Computed values

RuRh3 (Pm-3m) | WC | DOS near E_F (about ±0.4 eV): 1.256 states/eV per atom
In3Se2 (R-3m), P_{Se} defect, 1 out of 14 | r2SCAN+rVV10+SOC | DOS near E_F (about ±0.4 eV): 0.290 states/eV per atom